Calculated properties

Ga dangling bond (backed by two As and one O) with added OH near the interface of Al2O3 on Ga-terminated GaAs(001), 0.5 Å into the GaAs from interface 2, the lower cation-terminated (001) face of GaAs against Al2O3 by HSE06 (remark: one site in one model; shallow levels aren't counted; a lower structure may be missing) => thermodynamically stable charge state for all Fermi levels in the GaAs gap 0.00 e